Calculations on Ra2CrWO6 in I4/mmm with r2SCAN+U yield a highest magnetic moment on any atom of 3.07 μ_B, a magnetisation μ0M of 0.00 T and an energy of the lowest non-ferromagnetic order relative to the ferromagnetic state of -16 meV per magnetic atom.
Calculations on Na13Ni7O20 in P1 with r2SCAN+U yield a highest magnetic moment on any atom of 1.07 μ_B, a magnetisation μ0M of 0.00 T and an energy of the lowest non-ferromagnetic order relative to the ferromagnetic state of -8 meV per magnetic atom.
Calculations on CsLaRu2O7 in P4/mmm with DFT (PBEsol) yield a highest magnetic moment on any atom of 0.98 μ_B, a magnetisation μ0M of 0.00 T, an absolute value of the spin polarization at EF of 0.0 % and an energy of the lowest non-ferromagnetic order relative to the ferromagnetic state of -11 meV per magnetic atom.
Calculations on grimaldiite (CrO2H) in R-3m with r2SCAN+U yield a highest magnetic moment on any atom of 2.44 μ_B, a magnetisation μ0M of 0.00 T and an energy of the lowest non-ferromagnetic order relative to the ferromagnetic state of -8 meV per magnetic atom.
With DFT (r2SCAN), we obtain for CoMnS2 in R3m a highest magnetic moment on any atom of 4.02 μ_B, a magnetisation μ0M of 0.00 T and an energy of the lowest non-ferromagnetic order relative to the ferromagnetic state of -235 meV per magnetic atom.
Calculations on Cs2Mn2Au15 in R-3m with DFT (r2SCAN) yield a highest magnetic moment on any atom of 4.42 μ_B, a magnetisation μ0M of 0.00 T, an absolute value of the spin polarization at EF of 0.0 % and an energy of the lowest non-ferromagnetic order relative to the ferromagnetic state of -66 meV per magnetic atom.
With DFT (r2SCAN), we obtain for CuFeF6 in P21/m a highest magnetic moment on any atom of 3.84 μ_B, a magnetisation μ0M of 0.00 T and an energy of the lowest non-ferromagnetic order relative to the ferromagnetic state of -61 meV per magnetic atom.
Calculations on Mn3ScAl4O12 in Im-3 with r2SCAN+U yield a highest magnetic moment on any atom of 3.36 μ_B, a magnetisation μ0M of 0.00 T and an energy of the lowest non-ferromagnetic order relative to the ferromagnetic state of -8 meV per magnetic atom.
Calculations on Sr2NiRuO6 in I4/m with r2SCAN+U yield a highest magnetic moment on any atom of 1.72 μ_B, a magnetisation μ0M of 0.39 T, an absolute value of the spin polarization at EF of 100 % and an energy of the lowest non-ferromagnetic order relative to the ferromagnetic state of 27 meV per magnetic atom.
With DFT (r2SCAN), we obtain for Ni2Mo5Se13 in P-6m2 (remark: the magnetic order is undecided) a highest magnetic moment on any atom of 0.41 μ_B, a magnetisation μ0M of 0.03 T, an absolute value of the spin polarization at EF of 5 % and an energy of the lowest non-ferromagnetic order relative to the ferromagnetic state of 0.0 meV per magnetic atom.
With r2SCAN+U, we obtain for Na4MnOF4 in Cm a highest magnetic moment on any atom of 4.03 μ_B, a magnetisation μ0M of 0.00 T and an energy of the lowest non-ferromagnetic order relative to the ferromagnetic state of -91 meV per magnetic atom.
With DFT (r2SCAN), we obtain for Sr4ZnBeIr2O12 in P-1 a highest magnetic moment on any atom of 1.07 μ_B and a magnetisation μ0M of 0.00 T.